DFT-PBEsol gives Pt substituting for Ge in Hf4Co7Ge6 [Im-3m] (1 in 12) a substitution energy of 0.80 eV.